DFT results

(111)-cut slab of cubic HfO2 (P-43m) with 5 cationic layers and vacuum on both sides, in-plane lattice relaxed, with areas as cut, bare, held to its symmetry
functional: LDA on r2SCAN+rVV10 geometries
remark: not checked against measurements
energy of the crystal that it was cut from relative to the bulk monoclinic (P21/c) phase: 127.7 meV per cation